Relaxed structures from a DFT study of ZnF2 adsorbed on W(110)

They can include metastable forms and reference structures, such as a clean host or a free molecule. Learned potentials proposed many of the starting structures, and made any amorphous part.

A slab (F2W64Zn), relaxed in rev-vdW-DF2 with the first 32 atoms held:
67
Lattice="10.9878 0 0 -3.6626 10.3594 0 0 0 22.5" pbc="T T F"
W 0 0 6
W 2.747 0 6
W 5.494 0 6
W 8.241 0 6
W -0.916 2.59 6
W 1.831 2.59 6
W 4.578 2.59 6
W 7.325 2.59 6
W -1.831 5.18 6
W 0.916 5.18 6
W 3.663 5.18 6
W 6.41 5.18 6
W -2.747 7.769 6
W 0 7.769 6
W 2.747 7.769 6
W 5.494 7.769 6
W 0.916 1.295 8.243
W 3.663 1.295 8.243
W 6.41 1.295 8.243
W 9.156 1.295 8.243
W 0 3.885 8.243
W 2.747 3.885 8.243
W 5.494 3.885 8.243
W 8.241 3.885 8.243
W -0.916 6.475 8.243
W 1.831 6.475 8.243
W 4.578 6.475 8.243
W 7.325 6.475 8.243
W -1.831 9.064 8.243
W 0.916 9.064 8.243
W 3.663 9.064 8.243
W 6.41 9.064 8.243
W 2.749 -0.001 10.521
W 5.486 0.003 10.505
W -0.911 2.585 10.484
W 1.844 2.599 10.473
W 4.577 2.594 10.491
W 7.329 2.589 10.492
W 0.915 5.185 10.481
W 3.66 5.184 10.49
W 6.408 5.176 10.493
W 9.157 5.176 10.488
W -0.013 7.781 10.507
W 2.736 7.773 10.485
W 5.489 7.767 10.482
W 8.235 7.76 10.478
W -3.648 10.345 10.483
W 4.58 10.357 10.474
W 6.474 1.335 12.631
W 0.006 3.889 12.646
W 2.756 3.88 12.644
W -0.921 6.434 12.643
W 7.306 6.442 12.639
W 6.397 9.05 12.628
W 3.673 9.079 12.644
W 0.916 1.322 12.662
W 3.648 1.328 12.712
W 9.172 1.292 12.655
W 5.496 3.895 12.658
W 8.242 3.889 12.665
W 1.817 6.5 12.654
W 4.566 6.482 12.656
W 0.978 9.069 12.699
W -1.89 8.994 12.772
F 4.255 0.048 14.345
F -1.682 8.865 14.772
Zn 1.56 0.673 15.05
